| compound | case | theory | remark | result |
|---|---|---|---|---|
| (0001)-oriented β-Si3N4 with 6.0 NH2 and 6.0 NH surface species per nm² | band of the Si-N stretch of NH2 bonded to Si (mixed with the motion of the slab's own bonds; 3 modes per cell) at the reacting site after the step N-H* + Hf(MeCp)2Me(OMe) → N-Hf(MeCp)2(OMe)* + CH4, 1.5 nm² cell | DFT-PBEsol | the product may have lower forms | mean length of the stretching bonds 1.727 Å |
| non-crystalline In–Ga–Zn oxide with [In]:[Ga]:[Zn] = 3:2:1 | O atom (bonded to 2 In, 1 Ga and 1 Zn at 2.01 to 2.19 Å), defect-free, quenched sample 5 | r²SCAN with semicore states | such values missed their lab check; a learned potential made the glass | quadrupole coupling C_Q of ¹⁷O -2.89 MHz |
| bare Re(0001) | ordered monolayer of the carboxylic acid C19H38O2 (R-COOH → RCOO* + ½ H2, R = octadecyl), 5.08 molecules per nm², 1 per cell | r²SCAN+rVV10 on rev-vdW-DF2 geometries | this kind of calculation missed its lab check; such changes were mostly too negative | change in work function on coating -1.96 eV |
| amorphous In-Ga mixed oxide with a molar In-to-Ga ratio of 1:5 | O atom (bonded to 3 Ga; 3.06 Å from the defect) at interstitial H (charge +1; as a hydroxyl; nearest metals Ga at 2.3 Å, Ga at 2.5 Å, In at 2.8 Å, Ga at 2.8 Å and In at 3.3 Å) | LAK on r²SCAN geometries | such values missed their lab check; a learned potential made the glass; includes a lasting rearrangement of the glass | quadrupole coupling C_Q of ¹⁷O 4.69 MHz |